Simulation summary

compound, symmetry, system, functional, onset of the high-absorption region (α ≥ 10/μm) [eV], 589 nm reflectivity [%], index of refraction at 589 nm, extinction coefficient κ (λ = 589 nm), index of refraction at 193 nm, extinction coefficient κ (λ = 193 nm), measured
RbKO2, Aem2, 1 + 1 superlattice, DFT (PBEsol), 3.285, 8.190, 1.802, 0.000, 1.854, 0.385, -
GaLaSeTe, "Pm, no. 6", "(2,2) superlattice", hybrid DFT (HSE06), 2.229, 39.81, 4.412, 0.179, 1.385, 2.421, -
scheelite-type zirconium orthosilicate, -, -, DFT (PBEsol), 4.441, 14.28, 2.215, 0.000, 2.777, 0.648, "ZrSiO4 (zircon, I41/amd): refractive index 1.926 (at 589 nm, natural mineral)"
AgAuO2, P2/m, 1 + 1 superlattice, HSE06+D3(BJ), 1.077, 35.00, 3.505, 1.129, 1.813, 1.316, -
C3CdMg, "P2/c, no. 13", "(2,2) superlattice", DFT (r2SCAN), 1.771, 33.07, 3.536, 0.747, 1.732, 1.283, -
Ba2CI2NP, "Cm, no. 8", -, DD-RSH-CAM, 4.488, 10.97, 1.990, 0.000, 2.180, 0.881, -
Al2Cl2SSe, "Pm, no. 6", -, TPSS, 4.689, 12.65, 2.104, 0.000, 2.241, 1.524, -
RbKCu2C4, P-4m2, 1 + 1 superlattice, hybrid DFT (HSE06), 3.626, 8.723, 1.838, 0.000, 1.383, 0.500, -